triclinic Ti$_{3}$V$_{3}$Pb$_{2}$O [P1] / r2SCAN-L (remark: doubtful: it includes the strain energy of another functional's geometry) / enthalpy of mixing ΔH$_{mix}$ from the P-3m1 end members Ti$_{6}$Pb$_{2}$O and V$_{6}$Pb$_{2}$O -19.85 meV/atom